Calculated properties

| Crystal | Space group | Theory | Remark | Volume [Å³ per atom] |
|---|---|---|---|---|
| Ta$_2$Nb$_2$Cr$_6$CoNi | P2/m | r2SCAN | doubtful: the cells may be in different spin or electronic states, so their differences needn't come from the stated change | 13 |
| MnFe$_7$ | Cmmm | MEAM (force field) | - | 12 |
| PoGa$_2$Se$_4$ | I4/m | r2SCAN | - | 28 |
| LaPtPdGa2 | P4/nmm | r2SCAN | - | 20 |
| V$_4$Mn$_3$Mo | Im-3m | PET-OMat-S (machine-learned potential) | - | 13 |
| CaCu$_2$Au$_2$Al$_8$ | C2/m | PBEsol | - | 16 |
| V$_5$Ru$_6$Zn | Cmmm | PBEsol | - | 13 |
| CaRhNiSi$_2$ | I-4m2 | PBEsol | - | 16 |